Within r2SCAN meta-GGA, an O atom (bonded to 2 In and 1 Ga; to 3 In and 1 Ga without the defect; 3.04 Å from the defect) at an O vacancy (charge 0; the missing O was bonded to 2 In, 1 Ga and 1 Zn; nearest metals Ga at 2.0 Å, Zn at 2.5 Å, In at 2.6 Å, In at 2.9 Å and Zn at 3.3 Å) in amorphous InGaZnO4 of low density (4.75 g/cm³) (remark: such values missed their lab check; a learned potential made the glass) is found to have a quadrupole coupling C_Q of ¹⁷O of 5.40 MHz and a field-gradient asymmetry η of 0.30.